{"formula": "substrate-free Hf0.5Zr0.5O2 film with a thickness of 6 cation layers, cut parallel to the (111) plane of the polar Pca21 crystal", "case": "polar axis c, Hf and Zr in alternate planes, with 1 × (OH⁻ added on the positive face and H⁺ added on the negative face), doped with 2 Y for Hf and 1 O vacancy per 45 Å² cell, dopants in the outermost cation layer at the polarization's negative face", "xc": "PBEsol on r2SCAN+rVV10 geometries", "remark": "the same calculation in r2SCAN+rVV10 missed its lab check; includes a lasting rearrangement of the host; the doped film is only metastable with the dopants in the middle", "yttrium segregation energy with respect to the slab center (negative values favor segregation) [eV per Y]": -0.730}